Computed values

[Ga(H₂O)₆]³⁺ + H₂PO₂⁻ ⇌ [Ga(H₂PO₂)(H₂O)₅]²⁺ + H₂O in water, ligand, in any protonation state: hypophosphite / PBE0-D3(BJ)/SMD//B3LYP-D4 with no outer waters (remark: the same calculation in ωB97M-V/SMD missed its lab check; the method's mean absolute error on like measurements is 8.8 log units) / decadic logarithm of the complexation constant at 25 °C 13.2
alpha-calcium fluoride, B in an interstitial position (Bᵢ) / r2SCAN (remark: the spin is unsure; a lower state may be missing) / number of singly occupied orbitals in the +3 charge state 0.0 / number of singly occupied orbitals in the +1 charge state 0.0 / number of singly occupied orbitals in the 0 charge state 1 / number of singly occupied orbitals in the -1 charge state 2 / number of singly occupied orbitals in the -3 charge state 2 / local magnetic moment on the B atom in charge state 0, within its PAW sphere 0.38 μ_B
W(NtBu)2(NMe2)2 adsorbed on bare α-Al2O3(0001), molecularly adsorbed at 0.73 per nm² / r2SCAN+rVV10 / adsorbate net charge from Bader analysis -0.14 e / vacuum level shift upon adsorption -1.36 eV
Si dangling bond (backed by two Ge and one Si) with As in place of the Si near the interface of HfO2/SiO2 on Si0.75Ge0.25(001) strained to Si, Si₀.₇₅Ge₀.₂₅ side of interface 4, the lower (001) face of Si₀.₇₅Ge₀.₂₅ against SiO₂, 0.6 Å in / HSE06 (remark: one site in one model) / net spin moment of the cell at charge 0 0.00 μ_B / closest-neighbor bond length of the As atom, to Si, charge state 0 2.44 Å / IAO atomic charge of As for the defect in charge state 0 -0.16 e
amorphous InGaZnO_x (In/Ga/Zn molar ratio 1/1/2), O atom (neighbours Ga at 1.80 Å (which has 4 O), Ga at 2.06 Å (6 O), In at 2.11 Å (5 O); 3.51 Å from the defect) at an O vacancy (charge 0; the missing O was bonded to 1 In, 1 Ga and 2 Zn; nearest metals Zn at 1.6 Å, Zn at 1.7 Å, In at 2.1 Å, Ga at 2.9 Å and Ga at 3.7 Å), 1 eV broadening, energies calibrated against the measured ZnO peak / r2SCAN with a full core hole (remark: not checked against measurements; a learned potential made the glass; includes a lasting rearrangement of the glass) / X-ray absorption cross-section σ at O K-edge peak 1 of 4 0.83 Mb / O K-edge absorption cross section at the 2nd of 4 peaks 1.02 Mb / σ_abs at the 3rd of 4 O K-edge peaks 0.65 Mb / O K-edge XAS peak cross-section (peak 4 of 4) 0.52 Mb
silicon-doped ZrO₂ in the polar Pca2_1 phase, Si on 6.25% of cation sites, biaxially strained (-3%) (001) film, one Zr₃₀Si₂O₆₄ special quasi-random supercell, monodomain state, direction 1 the long axis and direction 3 the polar axis, with P measured from fluorite / r2SCAN (remark: not checked against measurements) / stiffness coefficient C11 425 GPa / stiffness coefficient C22 352 GPa / stiffness coefficient C33 342 GPa / stiffness coefficient C23 147 GPa / stiffness coefficient C13 126 GPa / stiffness coefficient C12 190 GPa
6-monolayer-thick MoSe₂ film stacked AbA/BcB/AbA/BcB/AbA/BcB from bottom to top, site order: bottom to top, uppercase = anion / r2SCAN+rVV10 (remark: not checked against measurements) / change in average atomic-site electrostatic potential from layer 1 to layer 2 (numbered from the bottom up) -38.6 mV / areal density of electrons transferred upward from layer 1 to layer 2 1.43 ×10¹² cm⁻² / change in average atomic-site electrostatic potential from layer 2 to layer 3 (numbered from the bottom up) 46.5 mV / areal density of electrons transferred upward from layer 2 to layer 3 -1.54 ×10¹² cm⁻² / change in average atomic-site electrostatic potential from layer 3 to layer 4 (numbered from the bottom up) -46.4 mV / areal density of electrons transferred upward from layer 3 to layer 4 1.55 ×10¹² cm⁻²
the gas-phase dissociative ionization e⁻ + RuF(NH2) → Ru(NH2)⁺ + F + 2 e⁻ / B2GP-PLYP-D3(BJ)//ωB97X-D3(BJ) (remark: not checked against measurements) / 0 K thermochemical threshold energy 12.24 eV
tetragonal zirconia, W in an interstitial position (Wᵢ) / r2SCAN with HSE06 band edges (remark: a lower state may be missing) / zero-phonon line for electron capture in charge state +3 2.85 eV / structural relaxation energy after a defect of charge +3 captures an electron 0.72 eV / ⟨ħω⟩ (e⁻ capture, initial q = +3) 60 meV / lower bound on the Huang–Rhys factor S for electron capture in charge state +3 12.0 / classical barrier for nonradiative electron capture in the +3 charge state 1.58 eV / emission linewidth at 300 K for electron capture by the +3 charge state 0.54 eV
Ga₂O₃ (amorphous), Ga atom (bonded to 4 O; 3.80 Å from the defect) at an O vacancy (charge 0; the missing O was bonded to 2 Ga; nearest metals Ga at 1.3 Å, Ga at 1.6 Å, Ga at 3.0 Å, Ga at 3.5 Å and Ga at 3.7 Å) / r2SCAN (remark: such values missed their lab check; a learned potential made the glass; includes a lasting rearrangement of the glass; the sign means little, as η is near 1) / ⁷¹Ga quadrupole coupling constant (C_Q) -20.1 MHz / asymmetry parameter η of the electric field gradient tensor 0.99
Pb on W(100) in pseudomorphic registry / rev-vdW-DF2 (remark: the same calculation in r2SCAN+rVV10 missed its lab check on wetting; a layer relaxed to another structure in this method) / film growth energy per atom for monolayer 3, referenced to the relaxed bulk metal 0.16 eV / energy of the substrate-capped first monolayer relative to the uncapped overlayer, per film atom 4.38 eV
clean Mo(110) surface, one impact of a neutral 25 eV Ar atom, incidence along the surface normal, impact parameter 0.87 Å with respect to first-layer Mo and 0.84 Å with respect to Mo at 2.1 Å depth, surface temperature 0 K, depth counted downward from the top host atom / r2SCAN molecular dynamics (remark: one trajectory, not a mean) / distance between the projectile and the closest atom at time 35.2 fs 1.82 Å / distance between the projectile and the closest atom at time 46.3 fs 1.97 Å / distance between the projectile and the closest atom at time 68.4 fs 2.68 Å / distance between the projectile and the closest atom at time 78.3 fs 3.26 Å / distance between the projectile and the closest atom at time 88 fs 3.79 Å / distance between the projectile and the closest atom at time 107.4 fs 4.61 Å
H-covered Si0.5Ge0.5(001)-2×1, strained to the lattice of Si (−2.0%), reaction Ge2H6(g) + H* → GeH3* + GeH4(g) (exchange with a surface group; the molecule's Ge atom gives one of its own H atoms to the leaving group, and takes the surface's) at a surface Si atom, 2.36 nm² cell / RPBE//r2SCAN+rVV10 (remark: not checked against measurements; a lower path may exist; one random arrangement of the alloy) / activation barrier relative to the adsorbed state 1.43 eV / apparent barrier referenced to separated reactants 1.81 eV / barrier for the back reaction of the adsorbed products 1.66 eV / overall kinetic barrier for reaction and desorption (largest cumulative climb between any state and a later one) 1.81 eV
ferroelectric o-phase (Pca21) Hf₀.₅Zr₀.₅O₂ (111) layer between two grounded Ru (0001) contacts, 6 cation planes thick, ordered alloy, hcp Ru strained to fit the film, abrupt single-domain model, polarization counted from cubic fluorite, with Si in place of all the outermost cations at its top interface, polarized away from the top interface / PBEsol on r2SCAN+rVV10 geometries (remark: not checked against measurements; the film became distorted at an interface) / Φn(top interface) − Φn(stoichiometric top interface) -0.15 eV
gas-phase reaction Ti(N(CH3)2)2Cl2 → Ti(CH3NCH2)(N(CH3)2)Cl2 + H / r2SCAN-D4//PBE0-D3(BJ) (remark: not checked against measurements) / reaction enthalpy at 298 K 336.9 kJ mol⁻¹
3-layer stack of H-MoTe2 in AbA BcB AbA stacking, stacking listed bottom to top, anions in uppercase, symmetric dual-gate doping, electronic temperature 300 K, fixed atomic positions / r2SCAN+rVV10 (remark: not checked against measurements) / proportion of carriers residing in layer 1 from the bottom for a total sheet electron density of 1×10¹³ cm⁻² 0.36 / proportion of carriers residing in layer 2 from the bottom for a total sheet electron density of 1×10¹³ cm⁻² 0.29 / proportion of carriers residing in layer 3 from the bottom for a total sheet electron density of 1×10¹³ cm⁻² 0.36 / proportion of carriers residing in layer 1 from the bottom for a total sheet electron density of 3×10¹³ cm⁻² 0.38 / proportion of carriers residing in layer 2 from the bottom for a total sheet electron density of 3×10¹³ cm⁻² 0.23 / proportion of carriers residing in layer 3 from the bottom for a total sheet electron density of 3×10¹³ cm⁻² 0.38
lone Mo adatom on W(110) with Mo substituting for one in four surface-layer atoms / r2SCAN+rVV10 (remark: not checked against measurements; the added element's arrangement is assumed) / hopping barrier along the easiest diffusion direction 0.817 eV
Si2Cl6 adsorbed on Si-terminated HfSi(210) (axes b < c < a) / r2SCAN+rVV10//rev-vdW-DF2 (remark: the same calculation in rev-vdW-DF2 missed its lab check; a pose with a barely broken bond is lower; some starts fell apart, so it may be short-lived) / ΔE_ads (negative for stable adsorption) -1.46 eV / reaction energy to form it from the gases HCl, SiH₄ and H₂ -6.37 eV
aqueous cleavage of the Ti-N bond of Ti(OH)3-NHTi(OH)3 (a cluster model of the oxidised surface of a nitride of Ti) by water (helped by NH3), hydrolytic pathway, 1 M etchant, 3 added explicit waters / PBE0-D3(BJ)/SMD//B3LYP-D4 (remark: this method missed its lab check; includes the metal's uptake of water; the metal may hold too few waters; forms with a further bridge, which can be much lower, were left out) / free energy of the pre-reaction complex with respect to the isolated reactants at 25 °C -41.5 kJ mol⁻¹ / free energy change from the separate reactants to the Ti-N bond-breaking transition state at 25 °C -12.9 kJ mol⁻¹ / ΔG of the product complex vs. separated reactants (25 °C) -95.6 kJ mol⁻¹
Al₇BN₈ (Cm), H-on-N substitution (H_N), ordered alloy, substitution at a 2a site surrounded by 1 boron and 3 aluminum atoms, on average 1.83 Å away / G₀W₀@r2SCAN + r2SCAN relaxation energies (remark: the carriers may be the host's own; a charge may not be stable; the host's gap may be too narrow; not converged with the cell's size; not checked against measurements) / charge-state transition level (−/0) referenced to the VBM 5.09 eV
interstitial O in amorphous In-Ga-Zn-O with an In:Ga:Zn atomic ratio of 1:2:1, at a site where it rests at charge 0 as a peroxide ion, with O bonded to Zn at 2.08 Å, Ga at 2.17 Å, In at 2.22 Å, and O bonded to Ga at 2.12 Å, In at 2.18 Å, Fermi level at the conduction band minimum, against ½O2 / r2SCAN (remark: a learned potential made the glass; not checked against measurements, and a related check on crystals missed; one site in one model) / energy required to form the defect in charge state 0 1.03 eV / energy required to form the defect in charge state -2 -1.19 eV
IrAl (Pm3̄m), hydrogen trapped by the aluminum vacancy, H in 2-fold Ir coordination / RPBE on rescaled r2SCAN geometries (remark: not checked against measurements; the real crystal is probably full of vacancies, unlike this ideal one) / ZPE-uncorrected E_bind(H_i–vacancy) with attraction taken as positive 0.84 eV / trapping energy of interstitial hydrogen at the vacancy (positive if trapping is favourable, including r2SCAN zero-point energy) 0.86 eV
gas-phase dissociative electron attachment e⁻ + ZrEtCl3 → ZrCl3 + C2H5⁻ / PBE0-D3(BJ)//ωB97X-D3(BJ) (remark: not checked against measurements) / 0 K thermochemical threshold energy 3.14 eV
a-In-Zn-O (cation ratio In:Zn = 1:5), O atom (of a hydroxyl; neighbours Zn at 1.96 Å (which has 4 O), Zn at 1.97 Å (4 O); H at 0.967 Å; 0.97 Å from the defect) at interstitial H (charge -1; as a hydroxyl; nearest metals Zn at 2.4 Å, Zn at 2.4 Å, Zn at 2.6 Å, Zn at 2.8 Å and Zn at 2.9 Å) / LAK on r2SCAN geometries (remark: such values missed their lab check; a learned potential made the glass; it may ionize in a larger cell; metals trap two of the electrons, and in HSE06 such forms are almost never as stable as charge +1; includes a lasting rearrangement of the glass) / ¹⁷O NMR quadrupolar coupling parameter C_Q -7.35 MHz / asymmetry parameter η of the electric field gradient tensor 0.26